* wurtz-kesterite SnZnLi2S4(010) surface: r²SCAN+rVV10 E_surf 0.46 J/m2
* spinel LiTi2O4 (Fd-3m), (310) surface: r²SCAN E_surf 1.31 J/m2